First-principles data

MACE-MPA-0 (machine-learned potential) gives the point defect In_Ge (site 1 of 3) in lanthanum nickel aluminum germanide La2Ni3AlGe4 in C222 (1 in 12) a substitutional energy of 0.85 eV.
DFT-HSE06 predicts that the point defect W_Hf in Hf2AsP in R-3m (1 in 32) has a substitutional energy of 3.08 eV.
DFT-r2SCAN gives the point defect N_O (site 1 of 3) in GeGa2O4 in Ama2 (1 in 24) a substitutional energy of 4.53 eV.
DFT-PBEsol predicts that the point defect Bi_Po in Cd2SPo in I-42d (1 in 8) has a substitutional energy of 1.45 eV.
DFT-HSE06 predicts that a vanadium-for-Te substitution in PbGeTeO6 in P312 (1 in 6) (remark: doubtful: it includes the strain energy of another functional's geometry) has a substitutional energy of -2.15 eV.
DFT-PBEsol gives Ge substituting for Ga in CrGaF4 in C2/c (1 in 6) a substitutional energy of 0.71 eV.
DFT-HSE06 predicts that the point defect Cu_Ni (next to 8 Ni and 4 V) in V4Ni5 intermetallic in I4/mmm (1 in 15) has a substitutional energy of 0.29 eV.
PET-OMAD-S (machine-learned potential) predicts that Mo substituting for W in WZnAl2 in I-4m2 (1 in 9) has a substitutional energy of -0.65 eV.
r2SCAN+rVV10 predicts that the point defect Nb_Ti in TiPd6In intermetallic in P4/mmm (1 in 4) has a substitutional energy of 0.57 eV.
vdW-DF3-opt1 gives the point defect Sn_In (next to 2 As and 2 Sb) in In3Al3As4Sb2 in Cm (1 in 9) (remark: doubtful: it includes the strain energy of another functional's geometry) a substitutional energy of 0.58 eV.
rMS-RPBEl gives Ge substituting for Tl in Pd3TlH in Pm-3m (1 in 7) (remark: doubtful: it includes the strain energy of another functional's geometry) a substitutional energy of -0.35 eV.
DFT-PBEsol predicts that Si substituting for Bi in Na2Li2CaBi2 in R-3m (1 in 8) has a substitutional energy of 1.87 eV.
rMS-RPBEl gives the point defect P_N (next to 3 Mo and 2 Zr) in zirconium molybdenum nitride ZrMoN2 in P-6m2 (1 in 16) (remark: doubtful: it includes the strain energy of another functional's geometry) a substitutional energy of 1.04 eV.
optB88-vdW gives Na substituting for Cr (12-fold site) in Cr in Pm-3n (1 in 32) (remark: doubtful: it includes the strain energy of another functional's geometry) a substitutional energy of 4.72 eV.
DFT-r2SCAN gives the point defect Ta_Ca in strontium calcium gallium silicide SrCaGaSi in Amm2 (1 in 7) a substitutional energy of 2.90 eV.
r2SCAN+SOC gives Ta substituting for Nb in NbRh2Pt in P4/mmm (1 in 8) (remark: doubtful: it includes the strain energy of another functional's geometry) a substitutional energy of -0.28 eV.
DFT-r2SCAN gives the point defect Sn_Al in scandium rhodium aluminum silicide Sc3RhAl3Si2 in P-62m (1 in 9) a substitutional energy of 1.11 eV.
PET-OMAD-S (machine-learned potential) gives the point defect Zr_Y in YPtCuGa2 intermetallic in P4/nmm (1 in 6) (remark: doubtful: it relaxed to a cell whose proportions differ from the given one's by over 8%) a substitutional energy of 0.83 eV.
DFT-PBEsol gives the point defect Cu_Zn in ZrCuSiAs-type LaZnAsO in P4/nmm (1 in 8) a substitutional energy of 0.39 eV.
DFT-HSE06 predicts that the point defect Zn_Au (next to 6 Al and 3 Sc) in ScAuAl intermetallic in P-62c (1 in 12) has a substitutional energy of 1.11 eV.
DFT-PBEsol gives the point defect Sn_As in Sc4PAsSb2 in P2/m (1 in 4) a substitutional energy of 2.18 eV.
r2SCAN+D3(BJ)-ATM predicts that Zn substituting for Al (site 3 of 3) in InAl3PAs3 in Pmm2 (1 in 12) has a substitutional energy of 1.40 eV.
r2SCAN+D3(BJ) gives the point defect P_S (site 3 of 4) in tantalum tungsten molybdenum sulfide Ta2WMoS8 in Imm2 (1 in 16) a substitutional energy of 2.28 eV.
DFT-PBEsol predicts that the point defect Co_Ni in copper nickel phosphide CuNiP in F-43m (1 in 8) has a substitutional energy of 0.07 eV.